Simulation summary

Compound	Case	Functional	Remark	Energy of the molecule beside the bond before it reacts (relative to the free gas and the empty glass) [eV]
amorphous AlN network	reaction Al-N + CH3OH → Al-OCH3 + H-N of one molecule with one Al-N bond, at one 1.9 Å bond picked for a low transition state, with the attacked Al bonded to 4 N, and the leaving N to 5 Al at angles of 85°, 96°, 104° and 133° to the bond	PBE0-D3(BJ) on r2SCAN+rVV10 geometries	not checked against measurements; a learned potential made the glass; other bonds change too; the search is unsure in glasses with a metal	2.32
SiCO glass without hydrogen (carbon content 9 at.%, represented by Si42C10O64)	reaction Si-C + HCl → Si-Cl + H-C of one molecule with one Si-C bond, reaction at Si having 2 Si–O and 2 Si–C bonds, cleaving a representative 1.89 Å bond to C that is 4-fold coordinated by Si at 82°, 112° and 120° to the cleaved bond	rev-vdW-DF2 on r2SCAN+rVV10 geometries	not checked against measurements; the glass is a bond-switching model	-0.41
amorphous CaMgSi2O6	reaction Mg-O + NH3 → Mg-NH2 + H-O of one molecule with one Mg-O bond, at one 2.19 Å bond picked as typical, with the attacked Mg bonded to 6 O, and the leaving O to 1 Si, 2 Mg and 1 Ca at angles of 93°, 113° and 138° to the bond	rev-vdW-DF2 on r2SCAN+rVV10 geometries	not checked against measurements; a learned potential made the glass; other bonds change too; the search is unsure in glasses with a metal	-0.04
amorphous TiO2 network	reaction Ti-O + CH3OH → Ti-OCH3 + H-O of one molecule with one Ti-O bond, scissile bond of 1.93 Å chosen to give a low-energy product, attacked Ti center 5-fold coordinated by O, departing O 2-fold by Ti with a bond angle of 155°	r2SCAN on r2SCAN+rVV10 geometries	not checked against measurements; a learned potential made the glass; other bonds change too; the search is unsure in glasses with a metal; includes a lasting rearrangement of the glass	0.21
amorphous SiOCN with 11 at.% H (Si40O40N18C10H14 model)	reaction Si-O + H2S → Si-SH + H-O of one molecule with one Si-O bond, for one 1.63 Å Si–O bond chosen for its low-energy transition state, attacked Si coordinated by 4 O, leaving O by 2 Si, Si–O–Si angle 144°	r2SCAN+rVV10	not checked against measurements; the glass is a bond-switching model	-0.64
amorphous As2Se3 network	reaction As-Se + HF → As-F + H-Se of one molecule with one As-Se bond, scissile bond of 2.43 Å chosen to give a low-energy product, attacked As center 3-fold coordinated by Se, departing Se 2-fold by As with a bond angle of 88°	rev-vdW-DF2 on r2SCAN+rVV10 geometries	not checked against measurements; a learned potential made the glass	-0.40
organosilica glass (SiCOH) with Si:CH3 = 3:1 (model composition Si30C10O55H30)	reaction Si-CH3 + H2S → Si-SH + CH4 of one molecule with one Si-CH3 bond, attack at the Si of one SiO3C1 unit, 1.84 Å bond picked for low saddle-point energy, leaving C attached to 3 H and 1 Si at 111°, 111° and 111° to this bond	rev-vdW-DF2 on r2SCAN+rVV10 geometries	not checked against measurements; the glass is a bond-switching model	-0.36
amorphous GeS2 network	reaction S-S + H2O → S-OH + H-S of one molecule with one S-S bond, single S–S bond (2.06 Å) chosen for a low TS energy, attacked S with 1 S and 1 Ge neighbours, leaving S with 1 S and 1 Ge neighbours at an angle of 100° to the bond	PBE0-D3(BJ) on r2SCAN+rVV10 geometries	not checked against measurements; a learned potential made the glass	-0.41
amorphous WO3 network	reaction W-O + HF → W-F + H-O of one molecule with one W-O bond, attack at the W of one WO6 unit, 1.93 Å bond taken as typical, leaving O shared by 2 W with a bridging angle of 109°	r2SCAN+rVV10	not checked against measurements; a learned potential made the glass; its cells are open ones, with large voids; the search is unsure in glasses with a metal	-0.47
amorphous MgAl2O4 network	reaction Mg-O + HF → Mg-F + H-O of one molecule with one Mg-O bond, at one 2.01 Å bond chosen for a low-lying TS, where the attacked Mg has 5 O neighbors and the leaving O has 2 Al and 1 Mg, at 98° and 151° to the bond	rev-vdW-DF2 on r2SCAN+rVV10 geometries	not checked against measurements; a learned potential made the glass; other bonds change too; the search is unsure in glasses with a metal	-0.48
amorphous La2Si2O7 network	reaction La-O + NH3 → La-NH2 + H-O of one molecule with one La-O bond, at one typical 2.64 Å bond of the attacked LaO8 unit, leaving-group O attached to 1 Si and 3 La, its other bonds at 94°, 98° and 113° to this one	rev-vdW-DF2 on r2SCAN+rVV10 geometries	not checked against measurements; a learned potential made the glass; the search is unsure in glasses with a metal	0.27
B- and P-doped silica glass with B:P:Si = 3:2:14 (simulated as Si28B6P4O75)	reaction B-O + HBr → B-Br + H-O of one molecule with one B-O bond, at a single typical bond 1.36 Å long, where the attacked boron has 3 B–O bonds and the leaving oxygen has 1 O–B and 1 O–Si bonds 137° apart	rev-vdW-DF2 on r2SCAN+rVV10 geometries	not checked against measurements; the glass is a bond-switching model	0.28
amorphous SiO2 of low density	reaction Si-O + NH3 → Si-NH2 + H-O of one molecule with one Si-O bond, at one 1.63 Å bond picked for a low transition state and for a low product, with the attacked Si bonded to 4 O, and the leaving O to 2 Si at an angle of 160° to the bond	rev-vdW-DF2 on r2SCAN+rVV10 geometries	not checked against measurements; the glass is a bond-switching model	-0.82
PSG with a 1:8 P:Si atomic ratio (modeled as Si32P4O74)	reaction P=O + H2 → P(H)-OH of one molecule with one P=O bond, representative site with d(P=O) = 1.45 Å, nearest-neighbour O at 1.45, 1.57, 1.58 and 1.58 Å from the attacked P, =O atom bound to 1 P	r2SCAN+rVV10	not checked against measurements; the glass is a bond-switching model	-0.12
amorphous Si4O5N2 network	reaction Si-N + HBr → Si-Br + H-N of one molecule with one Si-N bond, for one 1.62 Å Si–N bond chosen for its low-energy transition state, attacked Si coordinated by 4 N, leaving N by 2 Si, Si–N–Si angle 142°	r2SCAN+rVV10	not checked against measurements; a learned potential made the glass	-0.43
amorphous TeO2 network	reaction Te-O + H2O → Te-OH + H-O of one molecule with one Te-O bond, attack at the Te of one TeO4 unit, 2.13 Å bond taken as typical, leaving O shared by 2 Te with a bridging angle of 132°	r2SCAN on r2SCAN+rVV10 geometries	not checked against measurements; a learned potential made the glass; other bonds change too	0.01
amorphous Zn2SiO4 network	reaction Si-O + NH3 → Si-NH2 + H-O of one molecule with one Si-O bond, scission of one typical 1.63 Å bond, first shell of attacked Si: 4 O, of departing O: 1 Si + 2 Zn, O-centered angles involving this bond 124° and 129°	rev-vdW-DF2 on r2SCAN+rVV10 geometries	not checked against measurements; a learned potential made the glass; other bonds change too; the search is unsure in glasses with a metal; counted from a lower form of the glass	0.13
amorphous Zr2Al2O7 network	reaction Zr-O + H2 → Zr-H + H-O of one molecule with one Zr-O bond, one representative bond of length 2.17 Å between the attacked Zr (bound to 7 O) and the departing O (bound to 1 Al and 2 Zr, at 97° and 107° to the bond)	PBE0-D3(BJ) on r2SCAN+rVV10 geometries	not checked against measurements; a learned potential made the glass; the search is unsure in glasses with a metal	0.44
amorphous GeSe network	reaction Ge-Ge + HCl → Ge-Cl + H-Ge of one molecule with one Ge-Ge bond, at one representative 2.47 Å bond, attacked Ge coordinated to 2 Se and 2 Ge, leaving Ge coordinated to 2 Se and 2 Ge at 91°, 102° and 151° to that bond	r2SCAN+rVV10	not checked against measurements; a learned potential made the glass	-0.36
amorphous LaAlO3 network	reaction Al-O + NH3 → Al-NH2 + H-O of one molecule with one Al-O bond, scission of one typical 1.79 Å bond, first shell of attacked Al: 4 O, of departing O: 2 Al + 1 La, O-centered angles involving this bond 93° and 126°	PBE0-D3(BJ) on r2SCAN+rVV10 geometries	not checked against measurements; a learned potential made the glass; other bonds change too; the search is unsure in glasses with a metal; includes a lasting rearrangement of the glass	1.10
hydrogenated amorphous silicon, with 10% H (modelled as H12Si108)	reaction Si-H + NH3 → Si-NH2 + H2 of one molecule with one Si-H bond, at one 1.5 Å bond picked for a low transition state, with the attacked Si bonded to H at 1.50, Si at 2.35, Si at 2.36 and Si at 2.38 Å, and the leaving H to 1 Si	PBE0-D3(BJ) on r2SCAN+rVV10 geometries	not checked against measurements; a learned potential made the glass; other bonds change too; some cells of the glass have a lower form	-1.35
amorphous InGaZnO4 network	reaction Zn-O + H2 → Zn-H + H-O of one molecule with one Zn-O bond, at one 1.99 Å bond picked for a low product, with the attacked Zn bonded to 4 O, and the leaving O to 1 Ga, 1 Zn and 1 In at angles of 100° and 116° to the bond	rev-vdW-DF2 on r2SCAN+rVV10 geometries	not checked against measurements; a learned potential made the glass; other bonds change too; the search is unsure in glasses with a metal; includes a lasting rearrangement of the glass	0.89
a-SiC:H with 42 at.% H (modeled as Si40C44H60)	reaction Si-C + CH3OH → Si-OCH3 + H-C of one molecule with one Si-C bond, at one 1.88 Å bond picked as typical, with the attacked Si bonded to 3 C and 1 Si, and the leaving C to 2 H and 2 Si at angles of 101°, 113° and 116° to the bond	r2SCAN+rVV10	not checked against measurements; the glass is a bond-switching model	-0.05
amorphous La2O3 network	reaction La-O + H2 → La-H + H-O of one molecule with one La-O bond, for one representative 2.41 Å La–O bond, attacked La coordinated by 7 O, leaving O by 3 La, at 104° and 122° to the breaking bond	r2SCAN+rVV10	not checked against measurements; a learned potential made the glass; other bonds change too; the search is unsure in glasses with a metal; includes a lasting rearrangement of the glass	0.51
amorphous Al2SiO5 network	reaction Al-O + HCl → Al-Cl + H-O of one molecule with one Al-O bond, one representative bond of length 1.81 Å between the attacked Al (bound to 4 O) and the departing O (bound to 1 Si and 2 Al, at 112° and 122° to the bond)	PBE0-D3(BJ) on r2SCAN+rVV10 geometries	not checked against measurements; a learned potential made the glass; other bonds change too; the search is unsure in glasses with a metal	-0.15
amorphous Si2N2O	reaction Si-O + H2S → Si-SH + H-O of one molecule with one Si-O bond, at one 1.63 Å bond picked for a low transition state and for a low product, with the attacked Si bonded to 3 O and 1 N, and the leaving O to 2 Si at an angle of 120° to the bond	PBE0-D3(BJ) on r2SCAN+rVV10 geometries	not checked against measurements; a learned potential made the glass	-0.06
amorphous Nb2O5 network	reaction Nb-O + HBr → Nb-Br + H-O of one molecule with one Nb-O bond, attack at the Nb of one NbO7 unit, 1.94 Å bond taken as typical, leaving O shared by 2 Nb with a bridging angle of 166°	r2SCAN+rVV10	not checked against measurements; a learned potential made the glass; the search is unsure in glasses with a metal	0.87
amorphous GeSe2 network	reaction Ge-Se + H2O → Ge-OH + H-Se of one molecule with one Ge-Se bond, for one 2.34 Å Ge–Se bond chosen for its low-energy transition state, attacked Ge coordinated by 4 Se, leaving Se by 2 Ge, Ge–Se–Ge angle 103°	rev-vdW-DF2 on r2SCAN+rVV10 geometries	not checked against measurements; a learned potential made the glass	0.01
amorphous SrTiO3 network	reaction Sr-O + H2 → Sr-H + H-O of one molecule with one Sr-O bond, at one typical 2.36 Å bond of the attacked SrO8 unit, leaving-group O attached to 1 Ti and 3 Sr, its other bonds at 102°, 110° and 118° to this one	r2SCAN on r2SCAN+rVV10 geometries	not checked against measurements; a learned potential made the glass; the search is unsure in glasses with a metal	0.19
silicon-rich amorphous SiN:H containing 13 at.% hydrogen (modeled as Si52N56H16)	reaction Si-N + HBr → Si-Br + H-N of one molecule with one Si-N bond, at one 1.74 Å bond picked for a low transition state and for a low product, with the attacked Si bonded to 2 N and 2 Si, and the leaving N to 1 H and 2 Si at angles of 113° and 138° to the bond	r2SCAN+rVV10	not checked against measurements; the glass is a bond-switching model	-0.33
amorphous SnO2 network	reaction Sn-O + HBr → Sn-Br + H-O of one molecule with one Sn-O bond, for one representative 2.05 Å Sn–O bond, attacked Sn coordinated by 6 O, leaving O by 3 Sn, at 102° and 130° to the breaking bond	PBE0-D3(BJ) on r2SCAN+rVV10 geometries	not checked against measurements; a learned potential made the glass; other bonds change too; the search is unsure in glasses with a metal; includes a lasting rearrangement of the glass	4.40
amorphous HfSiO4 network	reaction Si-O + NH3 → Si-NH2 + H-O of one molecule with one Si-O bond, for one 1.6 Å Si–O bond chosen for its low-energy transition state, attacked Si coordinated by 4 O, leaving O by 2 Si, Si–O–Si angle 130°	r2SCAN+rVV10	not checked against measurements; a learned potential made the glass; other bonds change too; the search is unsure in glasses with a metal	-1.28